First-principles data

compound, space group, case, theory, result
ordered Hf0.5Zr0.5Ag4, No. 12, uniaxial strain ε = +1.2% along [100], r2SCAN+SOC, D(E) averaged from about 0.2 eV below to about 0.2 eV above E_F 0.417 states/eV per atom
Ta2Te9, No. 15, -, HSE03, calculated electronic band gap 0.55 eV